Li₄Mg₃In₄Cl₁₄ (lithium magnesium indium chloride) (space group Cmmm) by r²SCAN+rVV10 → magnetization M 0.00 μB/atom
Hf₃TaC₄ (hafnium tantalum carbide) (space group Pm3̄m) by r²SCAN → magnetization M 0.00 μB/atom
U₃Os₃Sb₄ (uranium osmium antimonide) (space group I4̄2d) by r²SCAN → magnetization M 0.25 μB/atom
LaTcSi₃ (lanthanum technetium silicide) (space group I4mm) by PBEsol → magnetization M 0.00 μB/atom
MgZn₂As₂ (magnesium zinc arsenide) (space group P3̄m1) by r²SCAN+rVV10 → magnetization M 0.00 μB/atom
RbKPtP2 (space group Cmcm) by r²SCAN+rVV10 → magnetization M 0.00 μB/atom
ScB₂C (space group R3̄m) by r²SCAN → magnetization M 0.00 μB/atom
BrCl (bromine chloride) (space group C2/m) by r²SCAN+rVV10 → magnetization M 0.00 μB/atom